{"compound": "PdNiV", "space_group": "No. 44", "method": "DFT-r2SCAN", "abs(C_Q) for Ni [MHz]": 11.2, "frequency of the uppermost Ni NQR line [MHz]": 5.86, "palladium electric field gradient (V_zz) [×10²¹ V/m²]": 5.64, "η_Q(Pd)": 0.21, "abs(C_Q) for Pd [MHz]": 89.9, "frequency of the uppermost Pd NQR line [MHz]": 26.8}
{"compound": "Cu₂PdMg₈", "space_group": "No. 71", "method": "DFT-r2SCAN", "energy width ΔE of the hyperbolic window [eV]": 0.00, "average interband ε₂ between 800 and 2500 nm": 39}
{"compound": "Li9Mg3(PO4)4F3", "space_group": "P63", "method": "DFT-r2SCAN", "E above hull [meV atom⁻¹]": 8, "energy of cohesion [eV atom⁻¹]": 5.11, "density [g/cm^3]": 2.76}
{"compound": "FeFr₂Te₂", "space_group": "No. 72", "method": "r²SCAN+rVV10", "formation energy from the elements [eV atom⁻¹]": -0.81}
{"compound": "C9H12N2O5", "space_group": "P21", "method": "r²SCAN + SOC", "valence-band spin splitting Δ_v [meV]": 0.00, "spin-orbit-induced spin splitting in the conduction band [meV]": 0.00}
{"compound": "Al₃RuHf₃Si₂", "space_group": "No. 189", "method": "DFT-r2SCAN", "net magnetization [μB/atom]": 0.03}
{"compound": "Ba2PbCeO6", "space_group": "P21/c", "method": "DFT-r2SCAN", "formation energy from the elements [eV atom⁻¹]": -2.70}
{"compound": "Al₂GaRh₃", "space_group": "No. 123", "method": "DFT-r2SCAN", "stiffness matrix element C11 [GPa]": 338, "stiffness matrix element C12 [GPa]": 155, "stiffness matrix element C13 [GPa]": 154, "stiffness matrix element C33 [GPa]": 340, "stiffness matrix element C44 [GPa]": 111, "stiffness matrix element C66 [GPa]": 112}
{"compound": "SrPdAu", "space_group": "Imma", "method": "DFT-r2SCAN", "average volume per atom [Å3/atom]": 21.4}
{"compound": "InNa₂CsBr₆", "space_group": "No. 146", "method": "r²SCAN+rVV10", "cesium electric field gradient (V_zz) [×10²¹ V/m²]": 7.42, "η_Q(Cs)": 0.00, "abs(C_Q) for Cs [MHz]": 0.615, "frequency of the uppermost Cs NQR line [MHz]": 0.132, "indium electric field gradient (V_zz) [×10²¹ V/m²]": -1.27, "η_Q(In)": 0.00}
{"compound": "Ho₃CsTe₅", "space_group": "No. 62", "method": "r²SCAN+rVV10 shifted to the HSE06 gap", "remark": "4f levels left out", "theoretical offset of the absorption onset above the band gap [eV]": 0.78, "threshold energy for direct absorption of 10 per micrometer [eV]": 2.55, "optical absorption coefficient for vertical transitions at a wavelength of 589 nm [per μm]": 0.96, "limiting efficiency of a 0.5-micrometre-thick solar cell based on the direct absorption spectrum [%]": 13.8}
{"compound": "Ti2CrGa", "space_group": "P4/mmm", "method": "DFT-r2SCAN", "titanium 3d density of states at the Fermi energy per eV per titanium atom": 0.40, "chromium 3d density of states at the Fermi energy per eV per chromium atom": 0.57, "gallium 4s density of states at the Fermi energy per eV per gallium atom": 0.008, "gallium 4p density of states at the Fermi energy per eV per gallium atom": 0.12}
{"compound": "CaPdC₂O₆", "space_group": "No. 148", "method": "r²SCAN shifted to the HSE06 gap", "ordinary refractive index at 589 nm": 1.96, "refractive index along the c axis at 589 nm": 1.70}
{"compound": "Rb₂SiCl₅F", "space_group": "No. 107", "method": "r²SCAN+rVV10", "rubidium electric field gradient (V_zz) [×10²¹ V/m²]": 2.04, "η_Q(Rb)": 0.13, "abs(C_Q) for Rb [MHz]": 6.58, "frequency of the uppermost Rb NQR line [MHz]": 3.30, "silicon electric field gradient (V_zz) [×10²¹ V/m²]": -2.51, "η_Q(Si)": 0.00}
{"compound": "Al₃Ni₂Sr", "space_group": "No. 63", "method": "DFT-r2SCAN", "Im ε_inter at ħω = 0.5 eV": 74, "Im ε_inter at ħω = 0.75 eV": 46, "Im ε_inter at ħω = 1 eV": 28, "Im ε_inter at ħω = 1.25 eV": 19, "Im ε_inter at ħω = 1.5 eV": 16, "Im ε_inter at ħω = 2 eV": 14}
{"compound": "C₁₀H₈N₄O₁₄SYb₂", "space_group": "No. 15", "method": "r²SCAN+rVV10", "Yb 5d orbital occupancy per atom": 1.2, "barycentre of the filled part of the Yb 5d band referenced to the valence band edge E_v [eV]": -4.23, "Yb 4f orbital occupancy per atom": 13, "barycentre of the filled part of the Yb 4f band referenced to the valence band edge E_v [eV]": -1.39, "C 2p orbital occupancy per atom": 2.3, "barycentre of the filled part of the C 2p band referenced to the valence band edge E_v [eV]": -5.51}
{"compound": "SnAu₁₄Mg", "space_group": "No. 38", "system": "119Sn Mössbauer spectrum", "method": "DFT-r2SCAN", "tin isomer shift referenced to SnO₂ or CaSnO₃ [mm/s]": 2.03, "Sn quadrupole splitting [mm/s]": 0.67, "tin electric field gradient (V_zz) [×10²¹ V/m²]": -8.03, "η_Q(Sn)": 0.01}
{"compound": "Rb3TeF8", "space_group": "I-42m", "method": "DFT-r2SCAN", "F 2p orbital occupancy per atom": 5.6, "barycentre of the filled part of the F 2p band referenced to the valence band edge E_v [eV]": -3.84}
{"compound": "Sr3IrIn", "space_group": "Pmmn", "method": "DFT-r2SCAN", "indium electric field gradient (V_zz) [×10²¹ V/m²]": 14.5, "η_Q(In)": 0.39, "abs(C_Q) for In [MHz]": 271, "frequency of the uppermost In NQR line [MHz]": 44.6}
{"compound": "EuMoO4Br", "space_group": "P-1", "method": "DFT-r2SCAN", "theoretical VBM–CBM gap [eV]": 0.00}
{"compound": "MnSbS₂Cl", "space_group": "No. 12", "method": "r²SCAN shifted to the HSE06 gap", "principal refractive index at 589 nm (axis inclined 29° to c)": 2.62, "589 nm refractive index along an indicatrix axis inclined at 30° to a": 3.11, "n(589 nm) at 3° from the b axis": 3.13}
{"compound": "PuBaCl₄", "space_group": "No. 15", "method": "r²SCAN+rVV10", "m_e* [m_0]": 2.40}
{"compound": "rorisite (calcium chloride fluoride)", "space_group": "No. 129", "method": "DFT-r2SCAN", "stiffness matrix element C11 [GPa]": 111, "stiffness matrix element C12 [GPa]": 35.3, "stiffness matrix element C13 [GPa]": 44.5, "stiffness matrix element C33 [GPa]": 58.0, "stiffness matrix element C44 [GPa]": 36.0, "stiffness matrix element C66 [GPa]": 37.6}
{"compound": "AuPtPd₄", "space_group": "No. 123", "method": "DFT-r2SCAN", "real part of the dielectric function at 633 nm": -16, "absorptive part ε_2 of the complex permittivity for 633 nm light": 19}